Simulation summary

We ran perturbation theory (r2SCAN) on C6 La2 Sr1 [#4] and found that its electronic relative permittivity εel provided to AMSET is 8.6.
When Ge3 In3 Li2 [#187] is calculated with DFT (r2SCAN), the D_calc is 5.19 g/cm³, the energy of cohesion is 2.96 eV per atom and the density of states at the Fermi level is 0.24 per eV per atom.
When Au7 Rb4 Sn2 [#166] is calculated with DFT (r2SCAN), the magnetization M is 0.00 μB per atom.
When K1 Rb2 Te3 [#55] is calculated with hybrid DFT (HSE06), the computed E_gap is 0.89 eV.
We ran DFT (r2SCAN) on Bi2 Ir1 [#14] and found that its D_calc is 13.48 g/cm³, its energy relative to competing phases is -2 meV/atom, its energy of cohesion is 3.95 eV per atom and its density of states at the Fermi level is 0.08 per eV per atom.
When Mg1 Sb2 [#71] is calculated with r2SCAN+rVV10, the heat of formation is -0.13 eV per atom.
We ran DFT (r2SCAN) on Ir1 O4 P1 [#74] and found that its D_calc is 6.37 g/cm³, its energy relative to competing phases is 69 meV/atom and its energy of cohesion is 5.22 eV per atom.
We ran DFT (r2SCAN) on a Dy3 Ga2 Sn3(213̄0) slab [#189] and found that its surface energy σ is 1.04 J m-2.